Q: What does DFT (PBEsol) give for a substitutional manganese impurity at the silicon site (Mn<sub>Si</sub>) in ε-CoSi (on 1 of 16 sublattice sites) (remark: doubtful: the moment doesn't fit the electron count, so bands are partly filled on this k-mesh)?
A: The cell spin magnetic moment is 3.22 Bohr magnetons and the highest spin moment of any atom is 2.917 Bohr magnetons.